First-principles data

LaRuIrB2 (space group F222) was studied in r2SCAN, where its shear modulus μ equals 65 GPa and its Young modulus equals 174 GPa.

Zr6N5 (space group C2/m) was studied in r2SCAN, where its shear modulus μ equals 123 GPa and its Young modulus equals 313 GPa.

Er₇Ga₂Si₆ (space group #71) was studied in r2SCAN+rVV10, where its shear modulus μ equals 71 GPa and its Young modulus equals 172 GPa.

ScZrN2 (space group P63/mmc) was studied in r2SCAN, where its shear modulus μ equals 158 GPa and its Young modulus equals 387 GPa.

Within r2SCAN+U, La3Ni2TaO9 (space group P21/c) is found to have a shear modulus μ of 72 GPa and a Young modulus of 188 GPa.

Within r2SCAN, MgPd₅S (space group #123) is found to have a shear modulus μ of 50 GPa and a Young modulus of 134 GPa.

BSc₂SeSi (space group #160) was studied in PBEsol, where its shear modulus μ equals 87 GPa and its Young modulus equals 212 GPa.

Ge₂Te₃ (space group #1) was studied in r2SCAN+rVV10, where its shear modulus μ equals 8 GPa and its Young modulus equals 19 GPa.

Within r2SCAN, HfVSi (space group P4/nmm) is found to have a shear modulus μ of 80 GPa and a Young modulus of 207 GPa.

Within r2SCAN, Mg₅N₈Ta₂Zr (space group #12) is found to have a shear modulus μ of 145 GPa and a Young modulus of 350 GPa.

Within r2SCAN, Si4TeO11 (space group R-3c) is found to have a shear modulus μ of 44 GPa and a Young modulus of 107 GPa.

Within r2SCAN+rVV10, Bi₄Pd (space group #229) is found to have a shear modulus μ of 11 GPa and a Young modulus of 32 GPa.

Within r2SCAN, Li₆Mg₂Se₆Sn (space group #148) is found to have a shear modulus μ of 27 GPa and a Young modulus of 68 GPa.

Fe₂SiTa (space group #225) was studied in r2SCAN, where its shear modulus μ equals 116 GPa and its Young modulus equals 295 GPa.

NaAlAs4 (space group Pnma) was studied in r2SCAN+rVV10, where its shear modulus μ equals 23 GPa and its Young modulus equals 58 GPa.

ZnHfO3 (space group R-3c) was studied in r2SCAN, where its shear modulus μ equals 90 GPa and its Young modulus equals 234 GPa.